Simulation summary

[LAK on r2SCAN geometries] amorphous indium-gallium oxide (1:2 In:Ga), O atom (bonded to 3 Ga; 2.50 Å from the defect) at an O vacancy holding two H (charge 0; as two H on metals; the missing O was bonded to 4 Ga; nearest metals Ga at 1.6 Å, Ga at 2.1 Å, Ga at 2.3 Å, Ga at 2.3 Å and Ga at 3.2 Å) (remark: such values missed their lab check; a learned potential made the glass): ¹⁷O quadrupole coupling constant (C_Q) = 5.62 MHz
[LAK ΔSCF on r2SCAN geometries] amorphous InGaZnO4 of low density (5.24 g/cm³), O atom (neighbours Ga at 1.86 Å (which has 4 O), Ga at 2.02 Å (5 O), In at 2.24 Å (6 O), In at 2.37 Å (5 O); 3.37 Å from the defect) at an O vacancy (charge 0; the missing O was bonded to 2 Ga and 1 Zn; nearest metals Zn at 1.5 Å, Ga at 1.5 Å, Ga at 2.6 Å, In at 3.3 Å and In at 3.8 Å) (remark: not checked against measurements; a learned potential made the glass; includes a lasting rearrangement of the glass): oxygen 1s core-level binding energy minus its mean value in the film without defects = -0.12 eV
[rev-vdW-DF2] reaction HCHO(a) → HCO(a) + H(a) on δ-Ni2Si(100), Ni termination, b < a < c axis convention (remark: this method missed its lab check): E_a from the adsorbed reactant = 0.28 eV, E_TS relative to the gas-phase reactant = -0.80 eV
[PBEsol ΔSCF on r2SCAN+rVV10 geometries] TiN(111) with a mixed O/OH termination (O:OH = 2:1) filling all sites of the next N layer, C atom (in C5H9N2, which has no bond to the surface; bonded to 3 H and N; one of 2 alike) of reacted 1,3-dimethylimidazol-2-ylidene (turned into C5H9N2 (with H from the slab, with no bond to the surface)), coverage 1.08 per nm² (remark: not checked against measurements; an idealized termination; other products may be lower; the hole is probably overscreened in this small cell; a charge-transfer final state, so the main line may lie higher): core-level C 1s binding-energy shift (relative to C bonded to 3 H and N in gaseous IMe, after adding the adsorbate-free surface's work function) = -0.59 eV
[HSE] N on S's site beside N on S's site in the same plane in free-standing monolayer 2H-WS2: most positive stable charge state = 0.00 e, lower end of the range of stable charges = -2 e
[r2SCAN ΔSCF on r2SCAN+rVV10 geometries] β-Si3N4(0001) (6.0 NH2/nm², 6.0 NH/nm²), Hf atom (in C6H23HfN6Ti; bonded to 3 N, and to 4 N of the surface) of the adsorbed product of the step Hf-N-H* + Ti(NMe2)4 → Hf-N-Ti(NMe2)3* + HNMe2 (earlier: HfCl4 binds at N-H and loses Cl as HCl, then NH3 replaces the grafted group's Cl with NH2, releasing HCl (three times)), coverage 0.67 per nm² (remark: not checked against measurements; the product may have lower forms; less sure for a transition metal in a compound): Hf 4f7/2 chemical shift referenced to the hafnium atom bonded to 4 Cl in the free HfCl4 molecule = -5.18 eV, initial-state contribution to the hafnium 4f7/2 chemical shift from hafnium with 4 bonded chlorine neighbours in HfCl4 vapour = -3.85 eV, final-state contribution to the Hf 4f7/2 core-level shift relative to Hf bonded to 4 Cl in gas-phase HfCl4 = -1.33 eV
[ωB97M-V//r2SCAN+rVV10] methylated amorphous SiO2 (a model of SiOCH), with 2.8 Si-CH3 and 1.4 OH per nm², reaction [C7H5O2]* + Ru(tmm)(CO)3 → [C7H5O2]Ru(tmm)(CO)2* + CO (Ru(tmm)(CO)3 = tricarbonyl(trimethylenemethane)ruthenium) at a full inhibitor layer of benzoic acid (bound by PhCOOH + OH* → C7H5O2* + H2O; 0.7 per nm²), 1.45 nm² cell (remark: not checked against measurements; one patch of a glass that a learned potential made; the slab may have a lower form): reaction energy to the adsorbed products, relative to the separated reactants = 0.80 eV, overall reaction energy, separated reactants to separated products = 0.81 eV
[r2SCAN with HSE06 band edges] YAl3N4 in Cm, No. 8, interstitial B (B_i), an ordered alloy (remark: a charge may not be stable; a lower state may be missing): lowest stable net charge = -2 e
[ωB97M-V/SMD//B3LYP-D4] the second transition state in the aqueous cleavage of the Si-O bond of Si(OH)2F-OSi(OH)3 (a cluster model of SiO2) by HCl, 3 further explicit waters, etchant at 1 mol/L, its parts already together, associative path; at this point: Si-O breaks: Wiberg index of the scissile Si–O bond to the leaving group = 0.23, partial charge on the central Si from IAO population analysis = 1.81 e, intrinsic atomic orbital (IAO) charge of the departing oxygen = -0.88 e
[ωB97X-D3(BJ)] gaseous LaOF, name: fluorooxolanthanum: La Hirshfeld charge = 1.05 e, O Hirshfeld charge = -0.63 e, F Hirshfeld charge = -0.42 e
[r2SCAN with semicore states] amorphous In-Ga-Zn-O (In:Ga:Zn = 5:1:3), O atom (bonded to 2 In and 2 Zn at 1.91 to 2.50 Å), defect-free, quenched sample 4 (remark: such values missed their lab check; a learned potential made the glass): ¹⁷O quadrupole coupling constant (C_Q) = -2.67 MHz
[transition-state theory on HSE06-D3(BJ)//r2SCAN+rVV10] hydroxylated wurtzite ZnO(0001), with 5.6 bridging OH per nm², reaction O-H* + ZrCp(NMe2)3 → O-Zr(C5H5)(NMe2)2* + HNMe2 (first ligand exchange), 1.08 nm² cell (remark: r2SCAN+rVV10 missed its lab check on barriers; other bonds change too; the polar slab has an unscreened field): log₁₀ of the first-order rate constant for reaction from the adsorbed state, in s⁻¹, at 100 °C = 9.1, log₁₀ of the first-order rate constant for reaction from the adsorbed state, in s⁻¹, at 200 °C = 9.9, log₁₀ of the first-order rate constant for reaction from the adsorbed state, in s⁻¹, at 300 °C = 10.4, log₁₀ of the first-order rate constant for reaction from the adsorbed state, in s⁻¹, at 400 °C = 10.7